DFT results

rSCAN predicts that θ-Al2Cu (I4/mcm) has a calculated band gap of 0.00 eV. As measured, it has a band gap of 0 eV (Al2Cu type, a metal, no gap).
vdW-DF2 predicts that the Ta-Ru-Ni-Pt compound Ta₂Ru₄NiPt (P4/mmm) has a calculated band gap of 0.00 eV.
HSE06@PBE gives Ga₂Al₂Se₃S (P3m1) (under an applied pressure of 4 GPa) a calculated band gap of 1.37 eV.
PBEsol predicts that Zr5Sb4 (P63/mcm) (-3% biaxial strain in the (11-20) plane, other dimensions held) has a calculated band gap of 0.00 eV.
r²SCAN gives Zr₂MnIr₂ZnAl₂ (Fmm2) a calculated band gap of 0.00 eV.
rev-vdW-DF2 gives Ag2CuAl5 (Cmmm) a calculated band gap of 0.00 eV.
HSE06+D3(BJ) predicts that zirconium titanium selenide (ZrTiSe₆) (P-1) (fixed ZrTiTe₆ cell) has a calculated band gap of 1.22 eV.
MVS gives the Ti-Ru-Cu compound Ti₃Ru₂Cu (I4/mmm) (I4/mmm-ordered, unlike-pair fraction 67%) a calculated band gap of 0.00 eV.
HSE06 predicts that calcium nickel aluminum silicide (CaNi₂AlSi) (I-4m2) has a calculated band gap of 0.00 eV.
r2SCAN+rVV10 gives Sn4GeTe5 (R-3m) (remark: doubtful: the gap is so narrow that the bands may be crossed or inverted) a calculated band gap of 0.11 eV.
PBEsol gives RhCo2Ir9 (P4/mmm) a calculated band gap of 0.00 eV.
LDA predicts that W₄AuGeC₂ (P-6m2) has a calculated band gap of 0.00 eV.
HSE06 predicts that MnS (I-4m2) has a calculated band gap of 3.58 eV.
HSE06 gives barium strontium silver phosphide (BaSrAg₂P₂) (P-3m1) a calculated band gap of 0.74 eV.
HSE06 predicts that CuAgAs₂O₄ (P1) has a calculated band gap of 3.39 eV.
DD-r2SCANH gives strontium hafnium platinum oxide (Sr₂HfPtO₆) (Fm-3m) (under an applied pressure of 10 GPa) a calculated band gap of 4.29 eV.